Cu5Mg (space group #155); DFT (r2SCAN); net magnetic moment μ 0.0 μ_B/atom
Zr5N2 (space group #15), Zn_i; DFT (r2SCAN); binding energy (BE) of one additional Zn atom -1.63 eV; insertion voltage for a single Zn atom -0.81 V; ΔV_rel(Zn_i) 16.0 Å³; Δμ_tot of the cell upon incorporation of a single Zn atom 0.00 μB